Simulation summary

| Crystal | Space group | Case | Method | Lattice thermal conductivity along the a axis within a single 100 nm grain [W/m·K] | b-axis κ$_{ph}$ within one 100 nm crystallite [W/m·K] | Lattice thermal conductivity along the c axis within a single 100 nm grain [W/m·K] |
|---|---|---|---|---|---|---|
| SrCaCu$_2$F$_8$ (strontium calcium copper fluoride) | No. 82 | 300 K | r2SCAN | 1.8 | 1.8 | 1.4 |
| Gd$_2$GeO$_5$ | No. 62 | 300 K | r2SCAN | 2.8 | 5.3 | 2.5 |